RPBE run on missing O atom near the interface of a Si4O5N2 film on Si(001), 4.7 Å into the amorphous Si4O5N2 from interface 1, total charge 0, reaction: among the atoms of Si-Si + HF, a step that breaks F-H and forms Si-H and Si-F (remark: one path at one site in one model; may include a change elsewhere in the stack; the products have a lower arrangement; not checked against measurements) finished: relative energy of the final state (zero: separated neutral site and HF gas molecule) = -2.71 eV
r²SCAN run on O vacancy near the interface of SiO2 on relaxed Si0.25Ge0.75(001), 0.1 Å into the Si0.25Ge0.75 from interface 1, total charge 0, reaction: Si-Si + HF → Si-F + H-Si (remark: one path at one site in one model; an end point may not be fully relaxed; the path dips below its end; not checked against measurements) finished: relative energy of the final state (zero: separated neutral site and HF gas molecule) = -0.18 eV
r²SCAN run on regular Si-O bond near the HfSiO4/Si(001) interface, 0.1 Å into the Si from interface 1, the upper (001) face of Si against HfSiO4, total charge 0, reaction: Si-O + HF → Si-F + H-O (remark: one path at one site in one model; the end is hardly a minimum; not checked against measurements) finished: relative energy of the final state (zero: separated neutral site and HF gas molecule) = 1.23 eV